Calculated properties

[HSE06 on r2SCAN geometries] InGaZnO₄ (amorphous), O atom (bonded to 4 Zn; 2.97 Å from the defect) at an O vacancy holding one H (charge +1; as H on metal; the missing O was bonded to 1 In, 1 Ga and 1 Zn; nearest metals Ga at 2.0 Å, Zn at 2.0 Å, In at 2.5 Å, Zn at 3.2 Å and In at 3.4 Å) (remark: such values missed their lab check; a learned potential made the glass): NQCC C_Q for ¹⁷O = 1.95 MHz